{"compound": "TiNb4", "space_group": "C2/m", "system": "-1.6% uniaxial strain along [100]", "method": "DFT (LDA)", "DOS near EF (about ±0.2 eV) [states/eV per atom]": 1.551}
{"compound": "CuTlTe2", "space_group": "I-42d", "method": "PET-MAD-S 1.6 (machine-learned potential)", "ΔEf [eV/atom]": -0.2, "measured": "CuTlTe2 (phase not stated): formation enthalpy -72.6 kJ/mol (298 K, EMF)"}